When a Pt2FeW(110) slab (P4/mmm, No. 123) (5.8 Å film) is calculated with EAM (force field), the surface energy is 2.4 J/m².
We ran HLE17 on the (010) surface of LiP (P21/c) (12.3 Å film) and found that its electron affinity is 5.1 eV.
We ran r2SCAN on Sc_Ge (site 1 of 2) in GeSe2 (Fdd2, No. 43) (1 in 12) and found that its substitution energy is -2.8 eV.
When I substituting for Te in Cu2CdSnSe2Te2 (Fmm2) (1 in 8) is calculated with rev-vdW-DF2 (remark: doubtful: it includes the strain energy of another functional's geometry), the substitution energy is -0.2 eV.